alpha-Al$_{2}$O$_{3}$, Al-site Zn paired with Al-site Mg, charge +1, spin 3/2, about C1 symmetry, nucleus: Al with 6 O at 1.83 to 1.99 Å, 6.6 Å from the atom with the most spin by r2SCAN on HSE06 geometries (remark: the isotropic part lacks core polarization) → isotropic component of the aluminum-27 hyperfine interaction -6.86 MHz, axial part b of the aluminum-27 hyperfine interaction (A∥ = A$_{iso}$ + 2b) 0.29 MHz
AlN, Al-site Sc paired with Al-site Li, charge 0, spin 1, about Cs symmetry, nucleus: Al with 4 N at 1.87 to 1.88 Å, 1.88 Å from the atom with the most spin, mean of 2 alike by DD-PBE0 on HSE06 geometries (remark: the isotropic part lacks core polarization) → isotropic component of the aluminum-27 hyperfine interaction -13.5 MHz, axial part b of the aluminum-27 hyperfine interaction (A∥ = A$_{iso}$ + 2b) 0.46 MHz